PBEsol gives CuAuZnPbSe4 (space group I-4) a formation energy of -0.2 eV/atom.

r2SCAN-L predicts that Sc3SeS2 (space group Cmcm) has a formation energy of -1.9 eV/atom.

MACE-MPA-0 (machine-learned potential) gives K2TlTaSe4 (space group I-42m) a formation energy of -1.0 eV/atom.

HSE06 predicts that RbCu₃O₂ (space group P-3m1) has a formation energy of -0.8 eV/atom.

MS-PBEl gives CaZrP₂O₈ (space group P-3m1) a formation energy of -2.8 eV/atom.

LDA gives ordered PbZnSe₁.₅Te₀.₅ (space group Pm) a formation energy of -0.4 eV/atom.

optPBE-vdW gives Al₂GeTe (space group I-42d) a formation energy of -0.3 eV/atom.

PBEsol predicts that SrMgCu2As2 (space group P-3m1) has a formation energy of -0.6 eV/atom.

r²SCAN predicts that AgAu5Cd2 (space group I4/mmm) has a formation energy of -0.2 eV/atom.

LDA predicts that Ag₂ZrF₆ (space group P-31m) (remark: doubtful: it includes the strain energy of another functional's geometry) has a formation energy of -2.6 eV/atom.

r²SCAN gives CuPd₂Al₄ (space group Cmmm) a formation energy of -0.6 eV/atom.

PBEsol gives HfSi (space group F-43m) a formation energy of 0.6 eV/atom. Experimentally, HfSi (Pnma) has a formation enthalpy of -34 kcal/mol, or -0.737 eV/atom (298 K, listed as formation energy).